| Crystal | Symmetry | System | Functional | Remark | Result | experimental value |
|---|---|---|---|---|---|---|
| Ir₅Al | P4/mmm | - | DFT (r2SCAN) | - | DOS near E_F (about ±0.2 eV) 1.032 states/eV per atom | - |
| MgYPd | P6₃/mmc | - | MS1 | - | V/N 22 Å^3/atom | - |
| Ca₂PtRhSi₂ | P2₁/m | +0.75% (001) biaxial strain | DFT (r2SCAN) | - | longest center-to-vertex distance in the Pt coordination polyhedron 3.181 Å; out-of-plane strain ε_⊥ for the (001) orientation -0.513 % | - |
| La₆IrO₁₂ | R3̄ | - | DFT (r2SCAN) | - | max. atomic spin moment m_s 1.653 μ_B | - |
| ZrPd2In | Fm-3m | - | SevenNet-l3i5 (machine-learned potential) | - | V/N 18 Å^3/atom | - |
| Co₃Pd₅ | P4/mmm | - | DFT-PBEsol | - | shear modulus (VRH average) 91.04 GPa; Hill-averaged Young's modulus 238.5 GPa; elastic modulus C11 361.6 GPa; elastic modulus C12 97.78 GPa; elastic modulus C13 169.9 GPa; elastic modulus C33 283.8 GPa | - |
| VPtAl | P6₃/mmc | in the MnPtAl lattice | DFT-PBEsol | - | elastic modulus C13 124.9 GPa; elastic modulus C33 274.4 GPa; elastic modulus C44 24.50 GPa; max. atomic spin moment m_s 0.181 μ_B; ν_VRH 0.379 | - |
| MnBO₃ | R3̄c | in the YbBO₃ lattice | HSEsol | - | max. atomic spin moment m_s 4.265 μ_B | - |
| ordered LaAs₀.₈Sb₀.₂ | I4/mmm | - | SCAN+rVV10 | - | DOS near E_F (about ±0.2 eV) 0.058 states/eV per atom | - |
| LuPt2Al2 | P4/nmm | - | SevenNet-0 (machine-learned potential) | - | V/N 18 Å^3/atom | - |
| Ti₄TaC₅ | I4/m | - | r²SCAN+SOC | - | DOS near E_F (about ±0.2 eV) 0.200 states/eV per atom | - |
| monoclinic InSe | C2/m | - | HSE06+D3(BJ) | - | calculated E_g 1.7 eV | InSe (γ): band gap = 1.25 eV (direct, bulk) |
| NbW₂S₄Se₂ | P3̄m1 | - | DFT (LDA) | - | DOS near E_F (about ±0.2 eV) 0.461 states/eV per atom | - |
| ScAl3C3 | P63/mmc | - | DFT-PBEsol | without LO-TO splitting | highest phonon wavenumber at q = 0 (without LO–TO splitting) 784 1/cm | - |
| LaMoN3 | P21/m | +2% biaxial strain in the (001) plane | DFT-PBEsol | doubtful | hole eff. mass (directional harmonic avg.) 1.046 mₑ | - |
| VNi₃Se₄ | P4̄2m | -1% (001) biaxial strain | hybrid DFT (HSE06) | - | V/N 19 Å^3/atom | - |